r2SCAN gives Rh3Pd2AgSe8 [R3m] a reflectivity at 450 nm of 47 %, a reflectivity at 550 nm of 47 %, a reflectivity at 633 nm of 44 % and a reflectivity at 650 nm of 44 %.

r2SCAN gives CuPd9Ti2 [P4/mmm] a reflectivity at 450 nm of 64 %, a reflectivity at 550 nm of 65 %, a reflectivity at 633 nm of 65 % and a reflectivity at 650 nm of 66 %.

r2SCAN gives Sn5IrCa [P4/mmm] a reflectivity at 450 nm of 62 %, a reflectivity at 550 nm of 59 %, a reflectivity at 633 nm of 60 % and a reflectivity at 650 nm of 61 %.

r2SCAN predicts that Ga6Cu4La [P-6m2] has a reflectivity at 450 nm of 67 %, a reflectivity at 550 nm of 69 %, a reflectivity at 633 nm of 71 % and a reflectivity at 650 nm of 71 %.